With optB88-vdW//rev-vdW-DF2, we obtain for NHN(ads) → NH(ads) + N(ads) on the Ru(10$\bar{1}$1) surface (remark: not checked against measurements) a reaction energy relative to isolated adsorbed species, without coadsorbate interactions of -1.64 eV.

With optB88-vdW//r²SCAN+rVV10, we obtain for the reaction OH* + HCOOH → O2CH* + H2O on methylated amorphous SiO$_2$ with 2.8 × 10¹⁴ Si-CH$_3$/cm² and 1.4 × 10¹⁴ OH/cm² (SiOCH model) (lateral cell area: 1.45 nm²) (remark: not checked against measurements; one patch of a glass that a learned potential made; the slab may have a lower form) an E(adsorbed products) − E(separated reactants) of -0.33 eV, a ΔE$_{rxn}$ (separated reactants → separated products) of 0.05 eV and a gaseous product desorption energy of 0.38 eV.

With optB88-vdW//rev-vdW-DF2, we obtain for SiHI$_2$* dissociation into SiHI* and I* on the Si-terminated C49-TiSi$_2$(021) surface (a < c < b) (remark: not checked against measurements; the surface itself rearranges) a reaction energy relative to isolated adsorbed species, without coadsorbate interactions of -0.54 eV.

With optB88-vdW//rev-vdW-DF2, we obtain for the elementary step *H$_2$O + *O → 2 *OH on the Si-terminated (10$\bar{1}$2) surface of NbSi$_2$ (remark: not checked against measurements; the surface itself rearranges) a reaction energy relative to isolated adsorbed species, without coadsorbate interactions of -0.50 eV.

Calculations on the reaction Ir(C2H4)* → Ir* + C2H4* on Ir(111) precovered with 9.7 Zn per nm² (1.03 nm² cell) with r²SCAN+rVV10//rev-vdW-DF2 (remark: this method puts whole depositions too far uphill) yield a reaction energy relative to isolated adsorbed species, without coadsorbate interactions of 1.01 eV.

With rev-vdW-DF2, we obtain for the reaction Mo(OH)* + H* → Mo* + H2O* on Mo(110) (remark: this method puts whole depositions too far uphill) a reaction energy relative to isolated adsorbed species, without coadsorbate interactions of 1.07 eV.

Calculations on the reaction CH3CCH2* → CH2CCH2* + H* on Al/Rh-terminated RhAl(110) with RPBE//rev-vdW-DF2 (remark: not checked against measurements) yield a reaction energy relative to isolated adsorbed species, without coadsorbate interactions of 0.09 eV.

With rev-vdW-DF2, we obtain for the surface reaction PF$_3$* → PF$_2$* + F* on the Si-terminated IrSi(011) surface (axes b < a < c) (remark: not checked against measurements) a reaction energy relative to isolated adsorbed species, without coadsorbate interactions of -1.17 eV.

With optB88-vdW//rev-vdW-DF2, we obtain for the reaction Ta(N(CH3)2)* + H* → Ta* + HN(CH3)2* on Al-terminated Al3Ta(110) (remark: this method puts whole depositions too far uphill) a reaction energy relative to isolated adsorbed species, without coadsorbate interactions of 0.43 eV.

Calculations on the surface reaction NH$_3$_ads → NH$_2$_ads + H_ads on CoSi$_2$(110), Co/Si termination with optB88-vdW//rev-vdW-DF2 (remark: not checked against measurements) yield a reaction energy relative to isolated adsorbed species, without coadsorbate interactions of -0.24 eV.

With RPBE//rev-vdW-DF2, we obtain for the reaction HCOOH* → HCOO* + H* on Rh(111) precovered with 4.0 C per nm² (1.01 nm² cell) (remark: not checked against measurements) a reaction energy relative to isolated adsorbed species, without coadsorbate interactions of -0.04 eV.

Calculations on the reaction Si-C + NH3 → Si-NH2 + H-C of one molecule with one Si-C bond in OSG network (SiCOH) of composition Si$_{32}$C$_{16}$O$_{48}$H$_{32}$ whose bridging units are 25% CH$_2$ (site selected as typical, Si–C distance 1.85 Å, first shell of 2 O and 2 C for the attacked Si, 2 H and 2 Si for the leaving C, Si–C–neighbor angles 110°, 110°, 111°) with r²SCAN on r²SCAN+rVV10 geometries (remark: the same calculation in r2SCAN+rVV10 missed its lab check on reaction energies; the glass is a bond-switching model) yield a Δ$_r$E relative to the infinitely separated molecule and glass, negative if exoergic of 0.36 eV.